ordered MgCl1.5Br0.5 [Pmm2, No. 25] was studied in r2SCAN+D3(BJ), where its volume equals 27 Å³/atom.

Within GGA-PBEsol, K2Mg3GeP4 [C222, No. 21] (remark: without LO-TO splitting) is found to have a highest zone-center phonon frequency of 377 cm-1.

ordered Ta0.5Nb0.5P [Pmm2, No. 25] (ε_biax = -0.75% in the (010) plane) was studied in r2SCAN meta-GGA, where its volume equals 16 Å³/atom.

CdSnAsSb [R3m, No. 160] (under uniaxial strain of +3% in the [0001] direction) was studied in HSE12, where its energy relative to the unstrained cell equals 5.694 meV/atom and its uniaxial stress, positive in tension equals 1.846 GPa.

RbCa2Cl5 [Immm, No. 71] (pressure: 3 GPa) was studied in r2SCAN+D3(BJ), where its lowest optical phonon at the zone centre (negative if imaginary) equals 72.50 cm⁻¹, its mean electronic relative permittivity equals 2.922 and its long-wavelength refractive index (mean over directions) equals 1.710.

Within r2SCAN-L, SrPbSe2 [P4/mmm] is found to have a hole mass (harmonic mean over directions) of 0.186 m_e.

Within GGA-PBEsol, Mg6GeO8 [Fm-3m, No. 225] is found to have a static dielectric constant of 9.

Within GGA-PBEsol, FeSnF6 [R-3, No. 148] is found to have a density of states within about 0.2 eV of the Fermi level of 0.606 states/eV per atom, a spin polarisation near the Fermi level of -94.90 % and a largest spin moment on one atom of 3.595 μB.